Cd3ZnSe4 (P-43m, no. 215) by DFT-PBEsol => lowest optical phonon at the zone centre (negative if imaginary) 42.70 cm⁻¹, birefringence (extraordinary less ordinary index) 0.000
Nb4PbGaC2 (P-6m2, no. 187) by DFT (r2SCAN) => reflectance at 589 nm 50.36 %, refractive index at 589 nm 3.580, extinction coefficient at 589 nm 2.805, refractive index at 193 nm 1.846, extinction coefficient at 193 nm 2.627